Simulation summary

compound; symmetry; case; theory; remark; result
Al₂NP; P3m1, #156; neutral vacant N site (site 2 of 2), 32-site supercell, all Δμ = 0 relative to the elemental phases; hybrid DFT (HSE06); doubtful: it includes the strain energy of another functional's geometry; ΔEf 4.26 eV
NiAs-type aluminium arsenide; -; Al-site Bi, 12.5% Bi substitution; SCAN; -; D(E) averaged from about 0.4 eV below to about 0.4 eV above EF 0.198 states/eV per atom
Ca₃Ga₂Ge₂; Immm, #71; -; MACE-MPA-0 (machine-learned potential); -; enthalpy of formation -0.61 eV atom⁻¹
La3Ta2N6; -; (101) film, about 12 Å thick; DFT (r2SCAN); -; vacuum work function 2.44 eV
ScPtAg; P4/nmm, #129; -; PET-MAD-S 1.6 (machine-learned potential); -; average volume per atom 18.1 Å3/atom
chromium gallium carbide MAX phase; -; Ga-site Zr, substitution level 1/8; vdW-DF3-opt1; -; substitution energy -0.17 eV
Ti₂PtAl₃; Cmmm, #65; -; PBEsol+DMFT; -; "long-time d-shell moment in the paramagnet (maximum over sites) 0.266 μB; largest instantaneous d-electron local moment 1.647 μB; quasiparticle mass enhancement 1/Z 1.245"
BaPt₄Al₄; -; thin (101)-oriented layer, thickness ≈ 8 Å, indices referred to the ordered cell, In substituted for the outermost Al; DFT (r2SCAN); -; vacuum work function 4.30 eV
InGaO₂; R-3m, #166; -; hybrid DFT (HSE06); doubtful: it includes the strain energy of another functional's geometry; enthalpy of formation -1.49 eV atom⁻¹
Sn2Si5C; Pm; neutral Sn-on-Si antisite (site 4 of 5), 32-atom cell, from the pure elements; DFT (PBEsol); -; ΔEf -0.60 eV
Fe₅Si; Cmmm, #65; Si-site Ga, substitution level 1/6; DFT (PBEsol); -; "unit-cell edge length a 2.798 Å; b-axis lattice constant 11.81 Å; lattice parameter c 3.890 Å; mean dopant–neighbour distance over the 8 closest atoms 2.451 Å; ΔV_atom/V_atom 0.724 %"
D022 titanium trialuminide; I4/mmm, #139; -; r2SCAN+rVV10; -; D(E) averaged from about 0.4 eV below to about 0.4 eV above EF 0.418 states/eV per atom